Q: What does HSE06 give for In4Bi3Sb (I4mm)?
A: The density of states within about 0.4 eV of the Fermi level is 0.269 states/eV per atom.

Task: estimate the r2SCAN result for Ca7Sn2GeN2 (Cmmm).
Answer: density of states within about 0.4 eV of the Fermi level 0.166 states/eV per atom

Task: estimate the HISS result for Te substituting for Se (site 3 of 4) in NbSn4S6Se4 (P3m1) (1 in 12) (remark: doubtful: the cells may differ in a second way, such as a distortion that only some of them made, so their differences needn't come from the stated change).
Answer: density of states within about 0.4 eV of the Fermi level 0.122 states/eV per atom

Q: What does r²SCAN+rVV10 give for Zr2B (R-3m)?
A: The density of states within about 0.4 eV of the Fermi level is 0.607 states/eV per atom.

Task: estimate the PBEsol result for a neutral V_Mg center (14-fold site) in CaMg6Cu6 (P6/mmm) (39-atom host supercell).
Answer: density of states within about 0.4 eV of the Fermi level 0.419 states/eV per atom

Q: What does r²SCAN+rVV10 give for BaNi4O8 (R-3m)?
A: The density of states within about 0.4 eV of the Fermi level is 0.382 states/eV per atom, the spin polarisation near the Fermi level is 12.69 % and the largest spin moment on one atom is 1.630 μB.

Q: What does HISS give for an As_Ge center in Ti4Co7Ge6 (Im-3m) (site fraction 1/12)?
A: The density of states within about 0.4 eV of the Fermi level is 0.638 states/eV per atom.

Task: estimate the PBEsol result for a neutral Fe_Co center (site 3 of 3) in Fe13Co3 (P4/mmm) (32-atom host supercell).
Answer: density of states within about 0.4 eV of the Fermi level 0.826 states/eV per atom, spin polarisation near the Fermi level 20.61 %, net spin moment of the cell 71.4 μB and largest spin moment on one atom 2.479 μB

Task: estimate the TM result for a neutral Pd_Ni center (11-fold site) in Zr3PdNi3As4 (Pm) (33-atom host supercell).
Answer: density of states within about 0.4 eV of the Fermi level 0.377 states/eV per atom

Q: What does PBEsol give for a Zr_Ca center in CaCuIn2 (Cmcm) (site fraction 1/8)?
A: The density of states within about 0.4 eV of the Fermi level is 0.373 states/eV per atom.

Q: What does HSE06 give for BaNi2SnSb (P4/nmm)?
A: The density of states within about 0.4 eV of the Fermi level is 0.470 states/eV per atom.

Task: estimate the PBEsol result for an Ag_Ir center (6-fold site) in Sc4Ir7Ge6 (Im-3m) (7.14% Ag doping).
Answer: density of states within about 0.4 eV of the Fermi level 0.404 states/eV per atom